DFT (PBEsol) run on ordered Si₀.₅Ge₀.₃₇₅Sn₀.₁₂₅ in Pmm2, +1.5% biaxial strain parallel to (010) finished: min. optical phonon freq. at Γ (imag. as negative) = 68.96 1/cm